Calculated properties

Within HSE06 hybrid DFT, an Al vacancy near the interface of Si3N4 on the polar faces of Al0.25Ga0.75N (3.2 Å deep in Al0.25Ga0.75N, measured from interface 1 (metal-polar (0001) face of Al0.25Ga0.75N against Si3N4), 4 N neighbours) (remark: one site in one model; the defect moves or rebonds away from this site; this method missed its lab check) is found to have a 0/-1 CTL relative to the Al0.25Ga0.75N VBM of 1.42 eV, a CTL (0/-1) depth below the Al0.25Ga0.75N CBM of 2.30 eV, a thermodynamic transition level ε(0/-1) relative to the valence band maximum of amorphous Si3N4 of 0.64 eV, a conduction band minimum of amorphous Si3N4 minus the (0/-1) charge transition level of 3.81 eV, a -1/-2 CTL relative to the Al0.25Ga0.75N VBM of 1.82 eV and a CTL (-1/-2) depth below the Al0.25Ga0.75N CBM of 1.90 eV.
Ga_Al near the Al2O3/Al0.25Ga0.75N(0001) interface (Al2O3/Al0.25Ga0.75N interface #1 (Ga-polar, (0001)), 1.7 Å on the amorphous Al2O3 side, bonded to 5 O) was studied in TASK (remark: one site in one model; one charge is only metastable; the same calculation in HSE06 missed its lab check), where its 0/-1 CTL relative to the Al0.25Ga0.75N VBM equals 4.57 eV and its 0/-2 CTL relative to the Al0.25Ga0.75N VBM equals 3.95 eV.
Within r2SCAN meta-GGA, Ga on Si's site near the interface of SiO2 on the polar faces of Al0.25Ga0.75N (5.8 Å into the amorphous SiO2 from interface 2, the N face, (000-1), of Al0.25Ga0.75N against SiO2, at a site bonded to 4 O) (remark: one site in one model; one charge is only metastable; includes a wider rearrangement of the stack; involves a charge at which the stack's own anions bond to each other; the same calculation in HSE06 missed its lab check) is found to have a +1/0 CTL relative to the Al0.25Ga0.75N VBM of -0.07 eV.